DFT results

Within B2GP-PLYP-D3(BJ)//ωB97X-D3(BJ), the gas-phase dissociative ionization e⁻ + MoF5(NH2) → MoF4(NH2)⁺ + F + 2 e⁻ (remark: not checked against measurements) is found to have a thermodynamic energy threshold E_thr at 0 K of 12.61 eV.